Calculated properties

| Formula | Symmetry | Case | Theory | Magnetic moment [Bohr magnetons per atom] |
|---|---|---|---|---|
| ilmenite-type SnMnO3 | - | at 2.5 GPa | r²SCAN+rVV10 | 0.00 |
| WC-type VC | - | - | GGA-PBEsol | 0.27 |
| Mn6InGaC2 | P4/mmm | +3% (001) biaxial strain, out-of-plane dimension fixed | AM05 | 1.30 |
| CdCuAl4O8 | F-43m | - | GGA-PBE | 0.07 |